DFT results

Cu3 S2 Se2 V1 (space group Cmm2) by DFT (r2SCAN) → r2SCAN gap without the coupling 1.04 eV
Cu2 K3 P2 Rb1 (space group Pm) by DFT (r2SCAN) → r2SCAN gap without the coupling 1.31 eV
C13H9BrN4 (space group Cc) by DFT (r2SCAN) → r2SCAN gap without the coupling 3.03 eV
Au2 O16 S4 Sr1 (space group C2/c) by DFT (r2SCAN) → r2SCAN gap without the coupling 2.22 eV
C16H12CdN6O4 (space group C2/c) by DFT (r2SCAN) → r2SCAN gap without the coupling 2.30 eV
C8H5ClN4 (space group P-1) by DFT (r2SCAN) → r2SCAN gap without the coupling 2.95 eV
B1 Be2 Cl1 O3 (space group R-3c) by DFT (r2SCAN) → r2SCAN gap without the coupling 6.54 eV
CuRhSe2 (space group R-3m) by DFT (r2SCAN) → r2SCAN gap without the coupling 0.40 eV
C30H28S2 (space group P-1) by DFT (r2SCAN) → r2SCAN gap without the coupling 2.21 eV
tetragonal NaNbO3 (space group P4/mbm) by DFT (r2SCAN) → r2SCAN gap without the coupling 2.11 eV; vs experiment: NaNbO3 (orthorhombic perovskite, Pbcm): band gap = 3.45 eV
Al1 Co2 Nb2 Sb1 (space group I-42d) by DFT (r2SCAN) → r2SCAN gap without the coupling 0.84 eV
C13H9ClN2O2S (space group P-1) by DFT (r2SCAN) → r2SCAN gap without the coupling 2.60 eV